First-principles data

1. amorphous HfO2 surface with an OH density of 6.7 nm⁻², reaction O-H* + HfCl4 → O-HfCl3* + HCl at a full inhibitor layer of bis(dimethylamino)dimethylsilane (bound by SiMe2(NMe2)2 + H* → SiC4H12N* + C2H7N; 1.7 per nm²), supercell area of 1.19 nm²: optB88-vdW//r2SCAN+rVV10 (remark: not checked against measurements; one patch of a glass that a learned potential made) apparent barrier (transition state vs. separated reactants) -0.61 eV, reaction barrier from the adsorbed state 1.52 eV, change in transition-state energy on inhibition, inhibited minus uninhibited, most favourable site on each surface 0.88 eV
2. gaseous Sr(allyl)2, name: bis(allyl)strontium: binary-encounter-Bethe (BEB) theory on Hartree-Fock orbitals with an ωB97M-V threshold (remark: not checked against measurements) total electron-impact ionization cross section at 50 eV 19.1 Å², total electron-impact ionization cross section at 70 eV 19.5 Å², total electron-impact ionization cross section at 100 eV 18.5 Å², total electron-impact ionization cross section at 200 eV 14.1 Å², total electron-impact ionization cross section at 500 eV 8.04 Å², total electron-impact ionization cross section at 1000 eV 4.82 Å²
3. N occupying the oxygen site in a-InGaZnO4 cooled from the melt at 3 K/ps, on O site, pre-defect bond distances 1.97 Å to Zn and 2.10/2.27/2.45 Å to In, EC − EF = 0, w.r.t. ½N2 and ½O2: HISS (remark: a learned potential made the glass; not checked against measurements, and a related check on crystals missed; a single hole may be bound too weakly; one site in one model) defect formation energy E^f[X^q] for q = 0 4.73 eV
4. zinc-blende InP, germanium substitutional on phosphorus (Ge_P), charge state -1: DFT-r2SCAN mean Bader charge on 4 In atoms at 2.6 Å from the defect centre 0.69 e, mean Bader charge on 12 P atoms at 4.2 Å from the defect centre -0.84 e
5. Σ11 (77-1)/(-5-57)[1-10] asymmetric tilt grain boundary in diamond-cubic C: DFT-HSE06 (remark: from thin grains and few k-points, so it can be tenths of an eV off; the two grains' band edges are offset, which narrows the gap; a lower structure may exist) theoretical band gap 5.25 eV, highest filled level measured from the bulk valence band maximum -0.32 eV, energy of the lowest empty state relative to the bulk conduction-band edge -0.38 eV
6. cyclic C(CHC)CCCHCH adsorbed on the Ru(0001) surface: r2SCAN+rVV10//rev-vdW-DF2 (remark: the same calculation in rev-vdW-DF2 missed its lab check) formation energy referenced to gas-phase CH4 and H2 8.22 eV
7. Br-terminated Si(111), reaction H2(g) + Br* → H* + HBr(g) (exchange with a surface group; the two bonds swap partners) at a surface Si atom, surface supercell of 1.15 nm²: RPBE//r2SCAN+rVV10 (remark: not checked against measurements) energy change on going from the separated reactants to the separated products 0.24 eV, energy change from separated reactants to products still adsorbed on the surface 0.31 eV, desorption energy of the gas-phase product -0.07 eV
8. amorphous Ga2O3, Ga atom (bonded to 5 O; to 4 O without the defect; 3.42 Å from the defect) at an O vacancy holding one H (charge +1; as H on metal; the missing O was bonded to 3 Ga; nearest metals Ga at 1.8 Å, Ga at 2.0 Å, Ga at 2.3 Å, Ga at 3.1 Å and Ga at 3.2 Å): DFT-r2SCAN (remark: such values missed their lab check; a learned potential made the glass; the sign means little, as η is near 1) NQCC C_Q for Ga-71 -11.5 MHz, asymmetry parameter of the nuclear quadrupole interaction 0.90
9. OH-terminated amorphous SiO2 (4.1 OH nm⁻²), Si atom (in Cl2Si; bonded to 2 Cl, and to 2 O of the surface) of the adsorbed product of the step O-H* + O-SiCl3* → (O)2SiCl2* + HCl (earlier: SiCl4 binds at O-H and loses Cl as HCl), areal coverage of 0.69 per square nanometer: r2SCAN+rVV10 (remark: one small patch, and a learned potential made the glass; the surface is metastable, as it has a lower form; the product may have lower forms) r(Si-Cl) 2.02 angstrom, minimum adsorbate–substrate bond length d(Si–O) 1.62 angstrom, longest Si–O(surf) bond length 1.64 angstrom, vertical position with respect to the top non-H surface atom prior to adsorption 0.5 angstrom
10. bare TiN(100) slab, reaction [C2H3O2]* + Ru(PhEt)(Et-chd) → [C2H3O2]Ru(PhEt)* + Et-chd (Ru(PhEt)(Et-chd) = (1-ethyl-1,4-cyclohexadiene)(ethylbenzene)ruthenium) at a full inhibitor layer of acetic acid (bound by AcOH → C2H3O2* + ½ H2; 5.6 per nm²), 1.78 nm² supercell, gas pressure 10 Pa: transition-state theory on optB88-vdW//r2SCAN+rVV10 (remark: not checked against measurements; from a constrained structure, not a true saddle; its electronic state is in doubt; with estimated vibrations) log10(k/s⁻¹) from the adsorbed state at 250 °C -35.1
11. Al2O3 (space group No. 167), α-Al2O3 structure type, shear plane (11-20), shear direction [1-100], other σij = 0: RPBE τ_true at shear strain γ = 1.4% 1.96 GPa, τ_true at shear strain γ = 3.5% 4.86 GPa, τ_true at shear strain γ = 7% 9.37 GPa, τ_true at shear strain γ = 10.5% 13.1 GPa, τ_true at shear strain γ = 12.2% 14.4 GPa, τ_true at shear strain γ = 14% 15.4 GPa
12. thermal ALD cycle [RhCl(CO)2]2/purge/B2H6/purge for Rh growth on Rh(111), doses: 10 Pa for 2 s then 100 Pa for 10 s, with 5 s purges: a mean-field microkinetic model on rev-vdW-DF2 (worse than guessing on published processes) (remark: this model missed its lab check; the model has no sink for the precursor's carbon, so any that stays limits growth; saturation is unsure, as dense layers rebuild the surface; unlimited, CVD-like growth from an endless supply of gas) net areal density of Rh atoms added per cycle at 200 °C 74 atoms/nm², net areal density of Rh atoms added per cycle at 300 °C 83 atoms/nm², net areal density of Rh atoms added per cycle at 400 °C 360 atoms/nm²
13. pre-reaction complex of the gas-phase protolysis GaF3 + HCOOH → Ga(HCOO)F2 + HF, multiplicity = 1: ωB97M-V//ωB97X-D3(BJ) (remark: not checked against measurements) H_rel (298 K, separated reactants as zero) -144.7 kJ/mol
14. CHOH on the Al/Ni-terminated (110) surface of NiAl: rev-vdW-DF2 net Bader charge of the adsorbate -1.12 e, adsorption-induced work function change at a coverage of one adsorbate per 0.94 nm² -0.39 eV, top harmonic vibrational frequency of the adsorbed species 3515 cm-1
15. PdMg2La (space group No. 63), geometry optimized at the r²SCAN level, axis convention a < c < b: LAK + Boltzmann transport with a constant relaxation time (remark: the same calculation in r2SCAN missed its lab check on Hall coefficients for a constant mean free path; the mean Hall coefficient's sign depends on the scattering that is assumed; so anisotropic that a polycrystal's value can lie far from the mean) ordinary Hall coefficient R0 at 295 K in a weak field parallel to a (negative for electron-like carriers) 0.291 ×10⁻¹⁰ m³/C, low-field Hall coefficient R0 for H ∥ b at T = 295 K -3.85 ×10⁻¹⁰ m³/C, ordinary Hall resistivity per unit field ρH/B at 295 K for weak B along c (negative for electron-like conduction) -7.75 ×10⁻¹⁰ m³/C, direction-averaged initial slope dρ_H/dB of the ordinary Hall resistivity at 295 K (negative if electron-like) -3.77 ×10⁻¹⁰ m³/C
16. gaseous Ta(NtBu)(NEtMe), name: (tert-butylimido)(ethylmethylamido)tantalum: binary-encounter-Bethe (BEB) theory on Hartree-Fock orbitals with an ωB97M-V threshold (remark: not checked against measurements; Hartree-Fock's electronic state may differ from DFT's) total electron-impact ionization cross section at 50 eV 26.5 Å², total electron-impact ionization cross section at 70 eV 27.9 Å², total electron-impact ionization cross section at 100 eV 27.0 Å², total electron-impact ionization cross section at 200 eV 21.4 Å², total electron-impact ionization cross section at 500 eV 12.5 Å², total electron-impact ionization cross section at 1000 eV 7.57 Å²